DFT results

- 5-layer stack of WS2 in AbA BcB AbA BaB CbC stacking, site letters run upward through the stack, cations lowercase and anions uppercase: DFT (LDA) (remark: not checked against measurements) lattice constant set equal to that of the freestanding monolayer 3.131 angstrom, electrostatic potential jump from the vacuum below to the vacuum above 78.4 mV, vertical electric polarisation P_2D (upwards taken as positive) 0.694 pC/m